Computed values

formula & space group & method & energy of formation [eV/atom] \\
\hline
Ta$_{4}$VCN$_{4}$ & Cm, monoclinic & PBE & -0.97 \\